Computed values

crystal  symmetry  theory  remark  electron band mass [m0]
KSnBr3  R3c  DFT-HSE06  -  0.56
Cs2AcLaS4  P2/m  DFT-r2SCAN  doubtful  0.57
trigonal MgCdZnS3  P3m1, no. 156  DFT-PBEsol  -  0.18
CuAl3P2S2  P-4m2  DFT-r2SCAN  doubtful  0.41